Within DFT (PBE), Ga₂AlBAs₄ [Pm] is found to have a mean atomic volume of 21.1 A^3/atom.
SrCeO₃ [P3m1] (-2% equibiaxial strain in (0001)) was studied in PBEsol+U (remark: doubtful), where its conduction-band effective mass equals 6.44 m0.